hybrid DFT (HSE06) run on C₆H₄BrNO₂ (P2₁/c) finished: calculated minimum direct energy gap = 4.41 eV, calculated SOC-corrected band gap = 4.27 eV
r²SCAN+rVV10 run on Cs2RbSn2I7 (I4/mmm) finished: calculated minimum direct energy gap = 0.85 eV, calculated SOC-corrected band gap = 0.62 eV
r²SCAN+rVV10 run on CuP₄S₃Br (P-1) finished: calculated minimum direct energy gap = 2.21 eV
hybrid DFT (HSE06) run on ErPaV₂O₈ (I-4) (remark: 4f levels left out) finished: calculated minimum direct energy gap = 2.35 eV, calculated SOC-corrected band gap = 2.22 eV
hybrid DFT (HSE06) run on K₃LaO₃ (Imma) finished: calculated minimum direct energy gap = 2.48 eV, calculated SOC-corrected band gap = 2.44 eV
hybrid DFT (HSE06) run on Na₃NdTm₂Se₆ (C2/m) (remark: 4f levels left out) finished: calculated minimum direct energy gap = 3.12 eV
hybrid DFT (HSE06) run on CaVSi₄O₁₁ (Pna2₁) finished: calculated minimum direct energy gap = 4.81 eV
hybrid DFT (HSE06) run on CsTlMoBr₆ (P-31c) finished: calculated minimum direct energy gap = 1.46 eV